{"compound": "the fcc Al(111) / 8 O atoms per nm² / fcc Al(111) junction", "system": "listed from the bottom up, close-packed rows parallel, the two leads aligned", "method": "PBEsol + Landauer transport", "remark": "the same calculation in r2SCAN missed its lab check on sharp joins of pure metals; an idealized interface", "Sharvin-corrected specific resistance [fΩ m²]": 0.773, "average reflection probability R [%]": 53.3, "Landauer–Büttiker conductance per unit area [×10¹⁵ S/m²]": 0.6894}
{"compound": "the (20-21)[1-210] symmetric tilt grain boundary in hcp Ti", "method": "r²SCAN + Landauer transport", "remark": "this method missed its lab check; the boundary changed form in its last relaxation", "Sharvin-corrected specific resistance [fΩ m²]": 1.65, "average reflection probability R [%]": 49.8, "Landauer–Büttiker conductance per unit area [×10¹⁵ S/m²]": 0.3017}
{"compound": "the hcp Ru(0001) / Mo-terminated A15 Mo3Si(001) junction", "system": "listed from the bottom up, matched at 15:4 surface cells, strained by up to 1.1%, each crystal's close-packed rows turned from the last one's by 14°", "method": "PBEsol + Landauer transport", "remark": "the same calculation in r2SCAN missed its lab check on sharp joins of pure metals; an idealized interface; may not be converged", "Sharvin-corrected specific resistance [fΩ m²]": 1.25, "mean electron reflection probability for incidence from the lower Ru [%]": 72.5, "average electron reflection probability on incidence from the upper Mo3Si [%]": 42.0, "Landauer–Büttiker conductance per unit area [×10¹⁵ S/m²]": 0.4599}
{"compound": "hcp Ru(0001) / Al-terminated θ-CuAl2(110) junction", "system": "listed from the bottom up, matched at 13:4 surface cells, strained by up to 0.8%, each crystal's close-packed rows turned from the last one's by 14°", "method": "PBEsol + Landauer transport", "remark": "the same calculation in r2SCAN missed its lab check on sharp joins of pure metals; an idealized interface; may not be converged", "Sharvin-corrected specific resistance [fΩ m²]": 1.34, "mean electron reflection probability for incidence from the lower Ru [%]": 72.7, "average electron reflection probability on incidence from the upper CuAl2 [%]": 50.3, "Landauer–Büttiker conductance per unit area [×10¹⁵ S/m²]": 0.4587}
{"compound": "sigma 13 symmetric [001] tilt grain boundary on the (320) plane of face-centred cubic Ir", "method": "LAK + Landauer transport", "remark": "the same calculation in r2SCAN missed its lab check", "Sharvin-corrected specific resistance [fΩ m²]": 0.349, "average reflection probability R [%]": 41.2, "Landauer–Büttiker conductance per unit area [×10¹⁵ S/m²]": 1.182}
{"compound": "TaN(111)/Rh(111) contact (N-terminated rock-salt TaN, fcc Rh)", "system": "listed from the bottom up, matched at 3:4 surface cells, strained by up to 0.1%, each crystal's close-packed rows turned from the last one's by 30°", "method": "PBEsol + SOC + Landauer transport", "remark": "the same calculation in r2SCAN missed its lab check on sharp joins of pure metals; an idealized interface; a lower structure may exist", "Sharvin-corrected specific resistance [fΩ m²]": 1.79, "⟨R⟩ for electrons incident from the bottom TaN [%]": 73.0, "electron reflection coefficient R (mean), top Rh side incidence [%]": 80.2, "Landauer–Büttiker conductance per unit area [×10¹⁵ S/m²]": 0.4272}
{"compound": "Σ97 (978)[11-2] symmetric tilt grain boundary in bcc Mo", "method": "r²SCAN + Landauer transport", "remark": "this method missed its lab check; may not be converged", "Sharvin-corrected specific resistance [fΩ m²]": 0.781, "average reflection probability R [%]": 48.6, "Landauer–Büttiker conductance per unit area [×10¹⁵ S/m²]": 0.6214}
{"compound": "fcc Cu(111) / D513 Cu2Al3(11-20) junction", "system": "listed from the bottom up, matched at 20:3 surface cells, strained by up to 1.6%, each crystal's close-packed rows turned from the last one's by 13°", "method": "PBEsol + Landauer transport", "remark": "the same calculation in r2SCAN missed its lab check on sharp joins of pure metals; an idealized interface", "Sharvin-corrected specific resistance [fΩ m²]": 1.03, "mean electron reflection probability for incidence from the lower Cu [%]": 61.1, "average electron reflection probability on incidence from the upper Cu2Al3 [%]": 28.6, "Landauer–Büttiker conductance per unit area [×10¹⁵ S/m²]": 0.4342}
{"compound": "Σ55 (9-52)[11-2] symmetric tilt grain boundary in bcc Ta", "method": "PBEsol + Landauer transport", "remark": "the same calculation in r2SCAN missed its lab check; may depend on the cell's size", "Sharvin-corrected specific resistance [fΩ m²]": 1.08, "average reflection probability R [%]": 65.7, "Landauer–Büttiker conductance per unit area [×10¹⁵ S/m²]": 0.6105}
{"compound": "C54 TiSi2 30° (-1 -5 7)/(1 -7 5) asymmetric GB", "system": "with a the shortest axis and c the longest", "method": "r²SCAN + Landauer transport", "remark": "this method missed its lab check on pure metals' clean boundaries", "Sharvin-corrected specific resistance [fΩ m²]": 2.03, "mean electron reflection probability for incidence from the (-1 -5 7) grain [%]": 55.3, "mean electron reflection probability for incidence from the (1 -7 5) grain [%]": 55.5, "Landauer–Büttiker conductance per unit area [×10¹⁵ S/m²]": 0.2721}
{"compound": "Σ85 (920)[001] symmetric tilt grain boundary in fcc Rh", "method": "r²SCAN + Landauer transport", "remark": "this method missed its lab check; may not be converged", "Sharvin-corrected specific resistance [fΩ m²]": 0.369, "average reflection probability R [%]": 46.6, "Landauer–Büttiker conductance per unit area [×10¹⁵ S/m²]": 1.263}
{"compound": "twin boundary on (321) in C11b WSi2", "method": "LAK + Landauer transport", "remark": "the same calculation in r2SCAN missed its lab check on pure metals' clean boundaries; sensitive to the cell, as the crystal has few channels", "Sharvin-corrected specific resistance [fΩ m²]": 29.5, "average reflection probability R [%]": 79.5, "Landauer–Büttiker conductance per unit area [×10¹⁵ S/m²]": 0.02694}
{"compound": "bcc Ta(110) / Si-terminated fluorite CoSi2(111) junction", "system": "listed from the bottom up, matched at 8:5 surface cells, strained by up to 0.8%, each crystal's close-packed rows turned from the last one's by 25°", "method": "LAK + Landauer transport", "remark": "the same calculation in r2SCAN missed its lab check on sharp joins of pure metals; an idealized interface", "Sharvin-corrected specific resistance [fΩ m²]": 1.45, "mean electron reflection probability for incidence from the lower Ta [%]": 73.9, "average electron reflection probability on incidence from the upper CoSi2 [%]": 48.4, "Landauer–Büttiker conductance per unit area [×10¹⁵ S/m²]": 0.4228}
{"compound": "fcc Cu(111) / 7 atomic planes of N-terminated rock-salt TiN(111) / hcp Ru(0001) junction", "system": "listed from the bottom up, matched at 13:9:12 surface cells, strained by up to 2.5%, each crystal's close-packed rows turned from the last one's by 14° then 30°", "method": "r²SCAN + Landauer transport", "remark": "this method missed its lab check on sharp joins of pure metals; an idealized interface", "Sharvin-corrected specific resistance [fΩ m²]": 3.05, "mean electron reflection probability for incidence from the lower Cu [%]": 76.3, "electron reflection coefficient R (mean), top Ru side incidence [%]": 84.8, "Landauer–Büttiker conductance per unit area [×10¹⁵ S/m²]": 0.2641}
{"compound": "the Σ3 (774)/(558)[1-10] asymmetric tilt grain boundary in bcc Nb", "method": "LAK + Landauer transport", "remark": "the same calculation in r2SCAN missed its lab check; may depend on the cell's size", "Sharvin-corrected specific resistance [fΩ m²]": 0.731, "mean electron reflection probability for incidence from the (774) grain [%]": 57.4, "mean electron reflection probability for incidence from the (558) grain [%]": 57.5, "Landauer–Büttiker conductance per unit area [×10¹⁵ S/m²]": 0.7862}
{"compound": "asymmetric 21.8° tilt grain boundary about [0001], (5 -8 3 0)/(1 -1 0 0) in hcp Ru", "method": "LAK + Landauer transport", "remark": "the same calculation in r2SCAN missed its lab check", "Sharvin-corrected specific resistance [fΩ m²]": 0.726, "mean electron reflection probability for incidence from the (5 -8 3 0) grain [%]": 52.0, "mean electron reflection probability for incidence from the (1 -1 0 0) grain [%]": 50.2, "Landauer–Büttiker conductance per unit area [×10¹⁵ S/m²]": 0.7034}
{"compound": "Σ15 (5-12)[11-2] symmetric tilt grain boundary in CsCl-type IrAl", "method": "PBEsol + SOC + Landauer transport", "remark": "the same calculation in r2SCAN missed its lab check on pure metals' clean boundaries", "Sharvin-corrected specific resistance [fΩ m²]": 6.80, "average reflection probability R [%]": 67.9, "Landauer–Büttiker conductance per unit area [×10¹⁵ S/m²]": 0.09991}
{"compound": "67-degree asymmetric boundary where the (-4 7 -1) face of one C11b MoSi2 grain meets the (1 -6 13) face of another", "method": "LAK + Landauer transport", "remark": "the same calculation in r2SCAN missed its lab check on pure metals' clean boundaries; a form of nearly equal energy has another resistance; sensitive to the cell, as the crystal has few channels", "Sharvin-corrected specific resistance [fΩ m²]": 106, "mean electron reflection probability for incidence from the (-4 7 -1) grain [%]": 91.7, "mean electron reflection probability for incidence from the (1 -6 13) grain [%]": 92.8, "Landauer–Büttiker conductance per unit area [×10¹⁵ S/m²]": 0.008668}
{"compound": "tantalum–copper interface formed by joining the bcc Ta(110) and fcc Cu(111) surfaces", "system": "listed from the bottom up, matched at 10:14 surface cells, strained by up to 1.6%, each crystal's close-packed rows turned from the last one's by 9°", "method": "PBEsol + SOC + Landauer transport", "remark": "the same calculation in r2SCAN missed its lab check; an idealized interface", "Sharvin-corrected specific resistance [fΩ m²]": 0.823, "mean electron reflection probability for incidence from the lower Ta [%]": 63.4, "electron reflection coefficient R (mean), top Cu side incidence [%]": 42.4, "Landauer–Büttiker conductance per unit area [×10¹⁵ S/m²]": 0.6424}
{"compound": "the hcp Ru(0001) / Hf-terminated CuAl2-type Hf2Si(110) junction", "system": "listed from the bottom up, matched at 4:1 surface cells, strained by up to 2.3%, each crystal's close-packed rows turned from the last one's by 27°", "method": "r²SCAN + Landauer transport", "remark": "this method missed its lab check on sharp joins of pure metals; an idealized interface; it has moments that may be an artifact", "Sharvin-corrected specific resistance [fΩ m²]": 5.36, "mean electron reflection probability for incidence from the lower Ru [%]": 92.1, "average electron reflection probability on incidence from the upper Hf2Si [%]": 52.3, "Landauer–Büttiker conductance per unit area [×10¹⁵ S/m²]": 0.1348}
{"compound": "(0001) twin interface in WC-type MoP", "method": "r²SCAN + Landauer transport", "remark": "this method missed its lab check on pure metals' clean boundaries", "Sharvin-corrected specific resistance [fΩ m²]": 0.179, "average reflection probability R [%]": 11.7, "Landauer–Büttiker conductance per unit area [×10¹⁵ S/m²]": 0.6536}
{"compound": "the asymmetric 40.5° grain boundary (5 -14 3)/(-5 -13 6) (Σ23) in fluorite CoSi2", "method": "LAK + Landauer transport", "remark": "the same calculation in r2SCAN missed its lab check on pure metals' clean boundaries; a lower structure may exist; may depend on the cell's size", "Sharvin-corrected specific resistance [fΩ m²]": 2.49, "mean electron reflection probability for incidence from the (5 -14 3) grain [%]": 66.3, "mean electron reflection probability for incidence from the (-5 -13 6) grain [%]": 66.8, "Landauer–Büttiker conductance per unit area [×10¹⁵ S/m²]": 0.2667}
{"compound": "L12 Al3Sc(111) / 7 atomic planes of N-terminated rock-salt TiN(111) / L12 Al3Sc(111) junction", "system": "listed from the bottom up, matched at 1:4:1 surface cells, strained by up to 2.3%, close-packed rows parallel, the two leads aligned", "method": "LAK + Landauer transport", "remark": "the same calculation in r2SCAN missed its lab check on sharp joins of pure metals; an idealized interface", "Sharvin-corrected specific resistance [fΩ m²]": 5.05, "average reflection probability R [%]": 73.1, "Landauer–Büttiker conductance per unit area [×10¹⁵ S/m²]": 0.1448}
{"compound": "bcc-Ta(110)/hcp-Ru(0001) interface", "system": "the lowest in energy of 3 small samples, listed from the bottom up, matched at 9:11 surface cells, strained by up to 0.1%, each crystal's close-packed rows turned from the last one's by 5°, with about 25% of the atoms exchanged at random between the two interfacial planes", "method": "PBEsol + Landauer transport", "remark": "the same calculation in r2SCAN missed its lab check on sharp joins of pure metals; the mixing is imposed, and needn't be stable", "Sharvin-corrected specific resistance [fΩ m²]": 0.818, "mean electron reflection probability for incidence from the lower Ta [%]": 59.4, "electron reflection coefficient R (mean), top Ru side incidence [%]": 57.5, "Landauer–Büttiker conductance per unit area [×10¹⁵ S/m²]": 0.7142}